{"compound": "a-SiO2 (4.1 F/nm²)", "system": "etch step (*O)3SiF + COF2(g) → (*O)2SiF2 + *OCOF (COF2 breaking the Si-O back bond), Si site, starting coordination 1 F (1.56 Å) + 3 O (1.61, 1.62, 1.64 Å), rupture of the 1.64 Å bond, lateral cell area 1.45 nm²", "method": "HSE06-D3(BJ)//r2SCAN+rVV10 with a ωB97M-V cluster correction", "remark": "not checked against measurements; one patch of a glass that a learned potential made; one site of one small amorphous model; the surface is metastable, as it has a lower form", "adsorption energy E_ads before reaction (negative = exothermic) [eV]": -0.33, "energy change on forming the product from the separated reactants [eV]": -1.62}
{"compound": "amorphous SiO2 on amorphous InGaZnO4 (model 2)", "system": "added N atom (bonded to 2 Si at 1.67 to 1.69 Å and 1 In at 2.13 Å; 1.7 Å into the amorphous SiO2 from the interface) at an O vacancy with added N (charge -1; 1.7 Å into the amorphous SiO2 from the interface) in a stack", "method": "HSE06 ΔSCF", "remark": "atoms' shifts narrowly missed their lab check; one small model of the interface", "N 1s core-level binding energy referenced to the a-InGaZnO4 VBM (calibrated against one experimental line) [eV]": 393.79}
{"compound": "tetragonal O3SrTi", "system": "Ir_Ti, charge +1, spin 1, about C1 symmetry, nucleus: O with 1 Ti at 1.94 Å, 1 Ir at 1.98 Å and 2 Sr at 2.68 to 2.69 Å, 1.98 Å from the atom with the most spin", "method": "r2SCAN on HSE06 geometries", "remark": "some of the distortion may be the host's own", "oxygen-17 quadrupole coupling constant (QCC) [MHz]": -5.29, "spin density integrated over the atom's Voronoi cell [electrons]": 0.051}
{"compound": "wurtzite GaN", "space_group": "P63mc", "system": "Li on Ga's site next to Mg on Ga's site, net spin 1 μB at charge 0 and 2 μB at charge -1, in a metastable form at charge -1", "method": "r²SCAN", "remark": "the spin is unsure; such barriers missed their lab check, and real ones can be far lower", "ΔEb for electron capture, q = 0 (classical, from potential energy curves along the configuration coordinate) [eV]": 0.14}
{"compound": "a-InGaZnO4", "system": "reaction Zn-O + H2 → Zn-H + H-O of one molecule with one Zn-O bond, at a single typical bond 2.06 Å long, where the attacked zinc has 5 Zn–O bonds and the leaving oxygen has 2 O–Zn and 2 O–In bonds, the reacting one at 84°, 115° and 138° to the others", "method": "transition-state theory on r2SCAN+rVV10", "remark": "not checked against measurements; a learned potential made the glass; the search is unsure in glasses with a metal; reducing the cations instead may be far more favourable; no tunnelling or back reaction", "base-10 logarithm of the unimolecular rate constant in s⁻¹ for reaction of the pre-reactive complex at 400 °C": 5.8, "reaction rate per bond at 400 °C in equilibrium with a gas reservoir at 1 bar (log10 of the value in s⁻¹)": -5.0, "base-10 logarithm of the unimolecular rate constant in s⁻¹ for reaction of the pre-reactive complex at 900 °C": 8.6, "reaction rate per bond at 900 °C in equilibrium with a gas reservoir at 1 bar (log10 of the value in s⁻¹)": -0.2}
{"compound": "Ir-for-Ta substitution in amorphous Ta2N", "system": "mean of the per-site values", "method": "PBEsol on r2SCAN geometries", "remark": "not checked against measurements; a learned potential made the glass; other atoms move most in some hops; some hops don't start from their lowest state; only 1 site gave a value; sites were chosen for an easy hop of the host's atom", "relative activation energy for vacancy hopping vs Ta (barrier difference less binding) [eV]": -1.93}
{"compound": "wurtzite Zn0.67Mg0.33O doped with 4.17% Sr on the cation sites", "system": "σ = 0, Zn30Mg16Sr2O48 SQS (one configuration), homogeneous P reversal, wurtzite → h-BN-like → inverted wurtzite", "method": "r²SCAN", "remark": "not checked against measurements", "polarisation switching barrier [meV per formula unit]": 69.2, "energy of the switched state relative to the initial state, with the dopant sites unchanged [meV per formula unit]": 0.9, "Ps along c (ΔP/2) [μC cm⁻²]": 79.5}
{"compound": "gaseous SbOCl2", "system": "name: dichlorooxoantimony", "method": "binary-encounter-Bethe (BEB) theory on G0W0 levels//ωB97X-D3(BJ)", "remark": "not checked against measurements", "energy of the electron-impact ionisation cross-section maximum [eV]": 70}
{"compound": "4H-CSi", "space_group": "P63mc, No. 186", "system": "C_i–Sc_Si center, Si_k site, net magnetic moment 0 μB when the charge is +3 and 1 μB when it is +2", "method": "DD-r2SCAN", "remark": "the same atoms are lower as another defect; one charge is never the lowest (negative U); an unsure charge correction; such barriers missed their lab check, and real ones can be far lower", "classical hole trapping barrier from configuration-coordinate potential energy curves, defect charge +2 before capture [eV]": 0.01, "Marcus barrier height for hole trapping at the defect with charge +2 [eV]": 0.01}
{"compound": "the aqueous cleavage of the Si-O bond of Si(OSiH3)(CH3)2-OSiH3 (a cluster model of a low-k organosilicate) by H2PO4⁻", "system": "3 further explicit waters, etchant at 1 mol/L, associative path", "method": "ωB97M-V/SMD//B3LYP-D4", "remark": "this method missed its lab check; the change with temperature is unreliable", "activation free energy at 80 °C (largest rise from the reactants or any earlier minimum) [kJ mol⁻¹]": 98.0, "log10 of the per-bond transition state theory rate in s⁻¹ at 80 °C in 1 M etchant": -1.6, "activation free energy at 160 °C (largest rise from the reactants or any earlier minimum) [kJ mol⁻¹]": 114.5, "log10 of the per-bond transition state theory rate in s⁻¹ at 160 °C in 1 M etchant": -0.8}
{"compound": "F migration (inward) at Al3Ti(110) (Al termination)", "system": "F areal density 1.4 nm⁻², from the energetically preferred site in the top 2.15 Å to that 2.15–5 Å below the surface", "method": "rev-vdW-DF2", "remark": "not checked against measurements", "energy barrier for the entire pathway, neglecting zero-point vibrational energy [eV]": 0.30, "ΔE_ZPE (transition state minus initial state) [eV]": -0.01, "ν0(300 °C) [s⁻¹]": 3.1e+12}
{"compound": "hydroxylated monoclinic HfO2(001), with 7.6 bridging OH per nm²", "system": "B atom (bonded to 3 Cl, and to O of the surface) of intact adsorbed BCl3, coverage 0.95 per nm²", "method": "PBEsol ΔSCF on r2SCAN+rVV10 geometries", "remark": "not checked against measurements", "B 1s BE shift from B with 3 bonded Cl neighbors in BCl3 vapor [eV]": -2.00}
{"compound": "the reaction Ni(CH2CHCH2)(Cp)* → Ni(CH2CHCH2)* + (Cp)* on Ni/Si-terminated NiSi(111) precovered with 3.5 CH3 per nm²", "system": "1.16 nm² cell", "method": "optB88-vdW//rev-vdW-DF2", "remark": "the same calculation in rev-vdW-DF2 missed its lab check on clean surfaces' barriers; the layer rearranges into a higher form than its reference, and a lower one may exist; the barrier may be far too high, as the path may not begin at the reactant's lowest pose", "ETS − EIS, with the adsorbed reactant as initial state [eV]": 0.74}
{"compound": "HfO4Zr", "space_group": "Pc, No. 7", "system": "Fe_Hf, net magnetization 4 μB (q = +2), 5 μB (q = +1), metastable geometry for q = +1", "method": "r²SCAN", "remark": "the same atoms are lower as another defect; a lower electronic state was found; the host also self-traps holes; such barriers missed their lab check, and real ones can be far lower", "classical hole trapping barrier from configuration-coordinate potential energy curves, defect charge +1 before capture [eV]": 0.07}
{"compound": "TiN(111), with a full layer of O in the places of the next N, and H on one O in three", "system": "C atom (in C2H6Al; bonded to 3 H and Al; C-Al 1.95 Å) of the adsorbed product of the step O-H* + AlMe3 → O-AlMe2* + CH4, coverage 1.08 per nm²", "method": "r2SCAN on r2SCAN+rVV10 geometries", "remark": "an idealized termination; the product may have lower forms; the hole is probably overscreened in this small cell", "Bader atomic charge q(C) in the core-hole final state, hole charge counted [e]": -1.35, "Bader electrons gained by the adsorbate upon core-hole creation (overestimates the charge transfer)": 0.18}
{"compound": "the gas-phase dissociative electron attachment e⁻ + Fe(CO)3(PF3) → Fe(CO)3⁻ + PF3", "method": "B2GP-PLYP-D3(BJ)//ωB97X-D3(BJ)", "remark": "not checked against measurements; a ground state's spin is unsure; spin-contaminated", "thermochemical threshold at 0 K [eV]": 0.37}
{"compound": "amorphous In-Zn mixed oxide with a molar In-to-Zn ratio of 1:2", "system": "In atom (bonded to 6 O; 3.98 Å from the defect) at an O vacancy (charge +2; the missing O was bonded to 2 In and 1 Zn; nearest metals In at 2.1 Å, Zn at 2.2 Å, In at 2.3 Å, Zn at 2.6 Å and Zn at 3.2 Å)", "method": "LAK on r2SCAN geometries", "remark": "such values missed their lab check, which had only other elements; a learned potential made the glass", "indium-115 quadrupolar coupling C_Q [MHz]": -155}
{"compound": "rhombohedral perovskite AlLaO3", "system": "H_i–Hf_Al center, charge 0, C1 symmetry, local vibrational mode: the 3rd highest of 3 found about its light atoms", "method": "RPBE at r2SCAN's lattice", "harm. freq. [cm-1]": 1163}
{"compound": "amorphous In-Ga-Zn oxide (In:Ga:Zn = 1:2:1)", "system": "Zn atom (bonded to 4 O; 2.95 Å from the defect) at interstitial H (charge -1; as H on metal; nearest metals Ga at 1.6 Å, Zn at 2.1 Å, In at 2.8 Å, Zn at 3.0 Å and Zn at 3.2 Å)", "method": "r²SCAN", "remark": "such values missed their lab check; a learned potential made the glass; usually not the lowest form at this charge", "⁶⁷Zn NMR quadrupolar coupling parameter C_Q [MHz]": 14.9, "asymmetry parameter of the nuclear quadrupole interaction": 0.34}
{"compound": "hexagonal La2O3", "system": "Si_La–N_O center, minimum-energy configuration at every charge state", "method": "DD-r2SCAN", "remark": "not checked against measurements", "minimum principal component of the elastic dipole tensor for q = 0 (positive = expansive) [eV]": -10.9, "median of the three elastic dipole tensor eigenvalues for the defect with charge 0 (positive when the crystal tends to expand) [eV]": -10.1, "largest principal value of the elastic dipole tensor in charge state 0 (positive for lattice expansion) [eV]": 2.3}
{"compound": "In-Ga-Zn oxide (amorphous, 5:1:6 metal atomic ratio)", "system": "O atom (bonded to 1 In and 2 Zn; 3.53 Å from the defect) at interstitial H (charge -1; as a hydroxyl; nearest metals Zn at 2.5 Å, Zn at 2.6 Å, Ga at 2.6 Å, Zn at 2.7 Å and Zn at 3.0 Å)", "method": "HSE06 on r2SCAN geometries", "remark": "such values missed their lab check; a learned potential made the glass; it may ionize in a larger cell; metals trap two of the electrons, and in HSE06 such forms are almost never as stable as charge +1; includes a lasting rearrangement of the glass", "¹⁷O C_Q [MHz]": 5.14}
{"compound": "2H-MoTe2", "system": "N_i, Δμi = 0 for all elements, relative to the elemental phases", "method": "HSE", "remark": "not converged with the cell's size; a lower state may be missing; not checked against measurements", "defect formation energy at the valence band maximum (q = -1) [eV]": 3.25}
{"compound": "sapphire (Al2O3)", "system": "O_i–Si_Al center, charge -3, C1 symmetry, atom: the defect's Si, with 4 O as neighbours", "method": "r²SCAN", "remark": "may depend on the cell's size and k-points", "largest wavenumber from the one-atom partial Hessian (rest of the lattice frozen) [cm-1]": 568, "Einstein wavenumber along the intermediate principal axis (all other atoms fixed) [cm-1]": 517, "lowest vibrational wavenumber from the single-atom partial Hessian (all other atoms frozen) [cm-1]": 475}
{"compound": "the gas-phase dissociative ionization e⁻ + CoCp(CO)(NMe3) → Co(CO)(NMe3) + Cp⁺ + 2 e⁻", "method": "B2GP-PLYP-D3(BJ)//ωB97X-D3(BJ)", "remark": "not checked against measurements; a ground state's spin is unsure; spin-contaminated; an electronic state is unsure", "thermochemical threshold at 0 K [eV]": 11.02}
{"compound": "fluorinated rutile SnO2(110) slab with 9.3 surface F per nm²", "system": "reaction Sn* + 4 F* + 2 NH3(g) → Sn vacancy + SnF4(NH3)2(g) at a top Sn atom (originally bonded to 5 O and 1 F), cell area 1.29 nm²", "method": "r2SCAN+rVV10", "remark": "not checked against measurements; sensitive to the slab's thickness", "overall reaction energy per atom removed [eV]": 3.38}
{"compound": "α-quartz GeO2", "system": "Hf_Ge–F_O center, charge state 0, total spin 1/2, approximate point group C1", "method": "DD-PBE0 on HSE06 geometries", "remark": "this charge is never the stable one", "total net spin on fluorine atoms [electrons]": 0.11, "total net spin on germanium atoms [electrons]": 0.49, "total net spin on hafnium atoms [electrons]": 0.05, "total net spin on oxygen atoms [electrons]": 0.35}
{"compound": "α-In2Se3-type monolayer of Ga2SSe2 (S-Ga-Se-Ga-Se from the bottom)", "system": "AbBaC stacking (polar) at the polar form's lattice, energy zero at the polar form with the 4-fold metal below", "method": "DFT-LDA", "remark": "not checked against measurements; the gap closes away from the polar form, so it's sensitive to the k-mesh", "total energy referenced to the polar state [meV per 5-atom cell]": 6.26}
{"compound": "Hf0.5Zr0.5O2 (orthorhombic, (100) orientation) on SiO2 (amorphous)", "system": "added Al atom (bonded to 5 O at 1.81 to 1.88 Å; 2.0 Å into the orthorhombic Hf0.5Zr0.5O2 from the interface) at an O vacancy with 2 Al in place of Zr and Hf beside it (charge -2; 0.8 Å into the orthorhombic Hf0.5Zr0.5O2 from the interface) in a stack", "method": "r2SCAN ΔSCF on HSE06 geometries", "remark": "atoms' shifts narrowly missed their lab check; one small model of the interface; the alloy is an ordered stand-in; includes a wider rearrangement of the stack; atoms move off their sites", "core-level Al 2p binding energy (from the valence band maximum of orthorhombic Hf0.5Zr0.5O2, calibrated to one measured line) [eV]": 72.08}
{"compound": "amorphous In-Ga mixed oxide with a molar In-to-Ga ratio of 1:2", "system": "O atom (bonded to 3 Ga; 2.46 Å from the defect) at an O vacancy (charge +2; the missing O was bonded to 3 Ga; nearest metals Ga at 1.9 Å, Ga at 2.2 Å, Ga at 2.6 Å, In at 2.8 Å and Ga at 3.1 Å)", "method": "r²SCAN", "remark": "such values missed their lab check; a learned potential made the glass; includes a lasting rearrangement of the glass", "¹⁷O C_Q [MHz]": 6.28, "asymmetry parameter of the nuclear quadrupole interaction": 0.59}
{"compound": "B3-type GaN with cation-site occupancies of 6.25% Mg and 2.08% Mo", "system": "fully relaxed Ga44Mg3MoN48 supercell, one special quasi-random structure", "method": "HSE06 on r2SCAN+rVV10 geometries", "remark": "this method missed its lab check", "calculated Eg (counting any defect levels) [eV]": 2.3}
{"compound": "In-Ga-Zn oxide (amorphous, 2:1:3 metal atomic ratio)", "system": "In atom (bonded to 5 O; 3.00 Å from the defect) at interstitial H (charge -1; as a hydroxyl; nearest metals Zn at 2.6 Å, Zn at 2.6 Å, In at 2.6 Å, In at 2.8 Å and In at 2.8 Å)", "method": "r²SCAN", "remark": "such values missed their lab check, which had only other elements; a learned potential made the glass; it may ionize in a larger cell; metals trap two of the electrons, and in HSE06 such forms are almost never as stable as charge +1; includes a lasting rearrangement of the glass; the sign means little, as η is near 1", "indium-115 quadrupolar coupling C_Q [MHz]": 300, "asymmetry parameter of the nuclear quadrupole interaction": 0.90}
{"compound": "Si–O bond-breaking reaction of the SiO2 model cluster Si(OSiH3)2(OH)-OH with HO2⁻ (O–O bond retained) in water", "system": "associative attack at 1 molar etchant, with 3 more water molecules included explicitly", "method": "LC-ωPBE-D3(BJ)/SMD//B3LYP-D4", "remark": "this method missed its lab check", "activation free energy at 25 °C (largest rise from the reactants or any earlier minimum) [kJ mol⁻¹]": 69.6, "log10 of the per-bond transition state theory rate in s⁻¹ at 25 °C in 1 M etchant": 0.6}